r2SCAN predicts that GaIn3N4 (Cm) has an energy above the ground-state hull of 47 meV atom⁻¹, an E_coh of 3.84 eV atom⁻¹ and a mass per unit volume of 6.74 g/cm3.

r²SCAN with HSE06 band edges predicts that Ga vacancy in GaAlO3 (R32) has a luminescence band width at 300 K for capture of an electron by the defect with charge -2 of 0.78 eV.

r²SCAN+rVV10 gives the (0001) surface plane of YTlTe2 (R-3m) (top layer half a layer of Tl, then Te) an outward relaxation of surface Tl atoms relative to the slab center of -0.38 Å.

r²SCAN with HSE06 band edges gives interstitial Mg (Mg_i) in CuMgAs (P4/nmm) (remark: further charges may be stable) a trap level Et − Ev (+2/+1) of 0.18 eV, a trap depth Ec − Et (+2/+1) of 0.05 eV, a trap level Et − Ev (+1/0) of 0.22 eV and a trap depth Ec − Et (+1/0) of 0.01 eV.

HSE06 predicts that the (011) surface plane of double perovskite IrLa2LiO6 (top layer O, then La, from the bulk band edges) has an electron affinity χ of 3.26 eV.

r²SCAN on a learned potential's paths gives interstitial vanadium diffusion in A15 trivanadium silicide (Pm-3n) (path: the easiest) a migration energy of 0.05 eV.

r²SCAN+rVV10 predicts that the (20-1) surface plane of PdNb2Se6 (C2/m) (top layer Se, then 2 Se) has a surface energy per unit area of 0.20 J/m².

r2SCAN predicts that a C–Y defect pair (C_O–Y_Hf) in monoclinic hafnia (P21/c) (remark: C_O–Y_Hf(+5) has rearranged away from the named sites; C_O–Y_Hf(+5) may not be converged) has a metastable trap level Et − Ev (+5/+4) of 2.02 eV.

r²SCAN with HSE06 band edges gives O vacancy in BaSrO2 (R-3m) (in the growth that favours it most) (remark: further charges may be stable) a formation energy at the VBM for charge state +2 of -5.33 eV and a formation energy at the VBM for charge state +1 of -2.73 eV.

r²SCAN+U predicts that the (130) surface plane of Fe4CaO6 (Cmcm) (top layer half a layer of CaO, then O, from the bulk band edges) has an electron affinity χ of 2.62 eV.

HSE06 predicts that the (001) surface plane of Zn2GeSiN4 (P21) (top layer N, then ZnGe, from the bulk band edges) has a VBM depth below vacuum of 7.00 eV.

r2SCAN gives the (100) surface plane of tricopper silicide (Cu3Si) (Pmmn) (top layer Cu3Si, then Cu3Si) an E_vac − EF of 4.93 eV.